DFT results

Crystal & Symmetry & Method & Cell volume per atom [Å3/atom] \\
\hline
CeNiRhSi2 & P4/nmm & r2SCAN & 16.0 \\